Crystal  Symmetry  Case  Method  Remark  Result
reaction Ru(C2H5)Cp(CO)2* → Ru(C2H5)Cp(CO)* + CO* on Ru(0001) precovered with 10.1 O per nm²  -  supercell area of 1.59 nm²  harmonic transition-state theory on rev-vdW-DF2  this method missed its lab check on clean surfaces' barriers; may be too fast, as any rise to the separated fragments isn't counted  log₁₀ of the forward rate constant kf (s⁻¹) at 200 °C 11.8; log₁₀ of the forward rate constant kf (s⁻¹) at 300 °C 11.9; log₁₀ of the forward rate constant kf (s⁻¹) at 400 °C 12.0
hexagonal Ti  P6_3/mmc, No. 194  migration of the Cl interstitial, [001] direction, where diffusivity is lowest  r2SCAN + harmonic transition-state theory  not checked against measurements  base-10 logarithm of the diffusivity D (m²/s) at 100 °C -26.9; base-10 logarithm of the diffusivity D (m²/s) at 400 °C -17.5; base-10 logarithm of the diffusivity D (m²/s) at 800 °C -13.1; effective activation energy of diffusivity, −kB d(ln D)/d(1/T), at 400 °C 1.57 eV; base-10 logarithm of the Arrhenius prefactor for diffusion in m²/s at 400 °C -5.7
clean W(110)  -  band of the skeletal bend at Si bonded to three C and three W (mixed with the W-C stretch of CH3 bonded to Si and W; symmetric W-Si stretch of Si bonded to three C and three W; one mode per cell) at the reacting site after the step SiMe3(NMe2) → SiMe3* + NMe2*, 1.1 nm² surface cell  r2SCAN+rVV10  such values missed their lab check in r2SCAN+rVV10; the product may have lower forms  harmonic frequency 334 1/cm; harmonic wavenumber ν̃ of the deuterated analogue (D instead of H) 292 1/cm
gas-phase reaction Cr(CO)5(NCMe) → Cr(CO)5 + MeCN  -  NCMe: acetonitrile  a collision-limit estimate on ωB97M-V//PBE0-D3(BJ)  not checked against measurements  log10 of the upper limit to the high-pressure-limit rate constant (s⁻¹) at 200 °C 5.0; log10 of the upper limit to the high-pressure-limit rate constant (s⁻¹) at 300 °C 7.3; log10 of the upper limit to the high-pressure-limit rate constant (s⁻¹) at 400 °C 8.8